SiO2 on Si(001) (model 3), Si vacancy (charge -1; spin moment 1 μB; 8.8 Å into the Si from the interface; nearest its centre are Si at 0.8 Å, Si at 2.1 Å and Si at 2.2 Å) in a stack by PBEsol on HSE06 geometries (remark: atoms' shifts narrowly missed their lab check; one small model of the interface; atoms move off their sites) => initial-state Si 2p binding energy shift due to the defect, for a single atom 0.8 Å from the defect centre 0.56 eV, initial-state Si 2p binding energy shift due to the defect, for a single atom 2.1 Å from the defect centre -0.15 eV, initial-state Si 2p binding energy shift due to the defect, for a single atom 2.2 Å from the defect centre -0.28 eV, initial-state Si 2p binding energy shift due to the defect, for a single atom 2.3 Å from the defect centre -0.20 eV, initial-state Si 2p binding energy shift due to the defect, for a single atom 3.4 Å from the defect centre -0.06 eV, initial-state Si 2p binding energy shift due to the defect, for a single atom 3.5 Å from the defect centre -0.42 eV